Simulation summary

According to GGA-PBEsol, the band of the umbrella of CH3 bonded to Ga (one mode per cell) at the reacting site after the step O-GaMe2* + H2O → O-GaMe(OH)* + CH4 (earlier: GaMe3 binds at O-H and loses Me as CH4) on a-InGaZnO₄ surface at a coverage of 6.9 OH/nm² (supercell cross-section 1.2 nm²) (remark: such values missed their lab check in r2SCAN+rVV10; one small patch, and a learned potential made the glass; the product may have lower forms) has a harmonic frequency of 1169 cm-1.

At the GGA-PBEsol level, the band of the Si-O stretch of OH bonded to Hf and Si (one mode per cell) at the reacting site after the step Hf-O-H* + TiCl4 → Hf-O-TiCl3* + HCl (earlier: HfCl4 binds at O-H and loses Cl as HCl, then H2O replaces the grafted group's Cl with OH, releasing HCl (three times)) on alpha-cristobalite SiO₂ (101) surface carrying 4.9 × 10¹⁴ single silanols/cm² (supercell cross-section 1.6 nm²) (remark: such values missed their lab check in r2SCAN+rVV10; the product may have lower forms; less sure, as it couples to atoms that were held) shows a harmonic frequency of 805 cm-1.